compound & symmetry & method & remark & result \\
\hline
InGa5B2P8 & R3m & hybrid DFT (HSE06) & - & me* 0.26 m_e \\
potassium yttrium bismuth sulfide K2YBiS4 & P2/m & DFT-LDA & doubtful & harmonic mean of the directional hole effective masses 0.738 m_e \\